Task: estimate the r2SCAN+rVV10 result for RbSmGeSe4 [P212121].
Answer: energy spacing of the two uppermost valence bands 0.00 eV

Q: What does r²SCAN give for Sc2BaS4 [Pnma]?
A: The energy spacing of the two uppermost valence bands is 0.02 eV.

Task: estimate the r2SCAN+rVV10 result for PbMg5Li3Sb3 [R3m].
Answer: energy spacing of the two uppermost valence bands 0.00 eV

Task: estimate the r2SCAN+rVV10 result for Cs2HF [R-3m].
Answer: energy spacing of the two uppermost valence bands 2.80 eV